DFT results

cadmium niobate (Fd-3m, cubic) / r2SCAN meta-GGA / bulk modulus 165 GPa
AgCd2AlTe4 (I-42m, tetragonal), interstitial Mg atom / the study of a defect (r²SCAN+rVV10, against HSE06's band edges) / defect's formation energy in mid-gap, under the growth that favours it 2.00 eV / interstitial's formation energy in mid-gap, from its element 0.28 eV
YMoC2 (Pnma, orthorhombic) / DFT (PBEsol) / volume 12.7 Å³ per atom
Ca3Ga2Ge3 (Pnma, orthorhombic), (2 0 1) face / r2SCAN meta-GGA / surface energy 0.89 J/m²
CaZn3O4 (Pm-3m, cubic) / r2SCAN meta-GGA / calculated band gap 1.35 eV
chromium monoarsenide (P6_3/mmc, hexagonal), (10-12) face / r2SCAN meta-GGA / work function 4.62 eV
magnesium ferrite (Fd-3m, cubic), (1 0 0) face, slab: large / RPBE / adsorption energy of NH3 by RPBE -0.60 eV
Sr2Pd2Pt2P3 (I-4m2, tetragonal) / r2SCAN meta-GGA / shear modulus 49 GPa / Young's modulus 129 GPa
CuNiS2 (R3m, rhombohedral) / r²SCAN+rVV10 / largest atomic moment 0.99 μB / magnetisation 0.20 T / size of the spin polarisation at Fermi level 76 % / lead of parallel spins over the best other order 38 meV per magnetic atom
Gd2S3-type scandium sesquioxide (Pnma, orthorhombic), spin-paired calculation / r2SCAN meta-GGA / energy of formation -3.69 eV per atom [measured: Sc2O3 (cubic, Ia-3): formation enthalpy = -1909 kJ/mol]
Ba5As2O2 (Ima2) / r²SCAN+rVV10 / density 5.04 g/cm³ / energy above competing phases 21 meV/atom / cohesive energy 4.55 eV/atom
ThAl4Si2 (Cmmm, orthorhombic) / r²SCAN+rVV10 / volume 17.7 Å³ per atom
Sc8ZrN6 (C2/m, monoclinic) / r2SCAN meta-GGA / energy of formation -1.72 eV per atom
MgHf2Ni9 (P4/mmm, tetragonal), (1 0 0) face / r2SCAN meta-GGA / surface energy 2.35 J/m²
Ca3MgGe2O8 (P2_1/c, monoclinic), (0 0 1) face / r2SCAN meta-GGA / surface energy 0.88 J/m²
HfZn2Al (P4/mmm), (110) surface / DFT (PBEsol) / work function 4.20 eV
Y3Ti5N8 (R-3m, rhombohedral), neutral N monovacancy, N-rich conditions / r2SCAN meta-GGA / defect formation energy 3.22 eV
gamma-CuMoO4 (P-1) / HSE06 hybrid DFT / calculated band gap 3.51 eV
Ta5Al3C (P63/mcm), (11-20) surface / r2SCAN meta-GGA / surface energy 2.49 J/m²
ordered Hg0.5Cd0.5Te0.5S0.5 (R3m, rhombohedral) / HSE06+D3 / net moment 0.00 μB per atom
zirconium dodecaboride (Fm-3m, cubic) / r²SCAN+rVV10 / net moment 0.00 μB per atom
Sc3SiTe2 (I4/mmm) / r2SCAN meta-GGA / shear modulus 39 GPa / Young's modulus 97 GPa
K2HgO2 (I4/mmm, tetragonal) / HSE06 hybrid DFT / calculated band gap 3.37 eV
hcp elemental cadmium / r2SCAN meta-GGA / bulk modulus 47 GPa [measured: bulk modulus = 48 GPa (polycrystal)]